DFT results

BaYSe2F (space group P4/mmm) by r²SCAN and r²SCAN+rVV10 => max. polar LO freq. 492 cm^-1
CaTe4Y2 (space group P2/m) by r²SCAN and r²SCAN+rVV10 => max. polar LO freq. 220 cm^-1
Ba2AuN (space group R-3m) by r²SCAN and r²SCAN+rVV10 => max. polar LO freq. 395 cm^-1
P2Sr (space group P21/c) by DFT-r2SCAN => max. polar LO freq. 428 cm^-1
TlCoF3 (space group Pm-3m) by r²SCAN+U and HSE06 => max. polar LO freq. 446 cm^-1
Sr4Te2SeS (space group P2/m) by r²SCAN and r²SCAN+rVV10 => max. polar LO freq. 223 cm^-1
X2-Lu2SiO5 (space group C2/c) by DFT-r2SCAN => max. polar LO freq. 1054 cm^-1
SrYF5 (space group C2/c) by DFT-r2SCAN => max. polar LO freq. 512 cm^-1